{"formula": "trigonal PbZnTeO₆", "sg": "#149", "xc": "HSE", "computed direct gap Eg^dir [eV]": 1.16}
{"formula": "tetragonal Li₄PbS₄", "sg": "#121", "xc": "HSE", "computed direct gap Eg^dir [eV]": 2.75}
{"formula": "CsKMg2F6", "sg": "P4/mmm", "xc": "HSE", "computed direct gap Eg^dir [eV]": 9.45}
{"formula": "monoclinic Rb₂NaNO₄", "sg": "#11", "xc": "HSE", "computed direct gap Eg^dir [eV]": 5.82}
{"formula": "tetragonal NaLaBe₄N₄", "sg": "#97", "xc": "HSE", "computed direct gap Eg^dir [eV]": 2.99}
{"formula": "tetragonal WSiO₅", "sg": "#85", "xc": "HSE", "computed direct gap Eg^dir [eV]": 4.97}
{"formula": "orthorhombic LuYAl₂O₆", "sg": "#31", "xc": "DFT-LDA", "computed direct gap Eg^dir [eV]": 6.02}
{"formula": "monoclinic Na₂PdF₄", "sg": "#14", "xc": "HSE", "computed direct gap Eg^dir [eV]": 3.54}